{"compound": "Ga3Al3As2PSb3", "space_group": "P31m", "system": "(10-10) surface, 6.3 Å film", "method": "PBE+D3", "ionization potential (IP) [eV]": 4.95}
{"compound": "orthorhombic antimony trisulfide", "system": "2D sheet, 2 layers", "method": "LDA", "ionization potential (IP) [eV]": 5.55}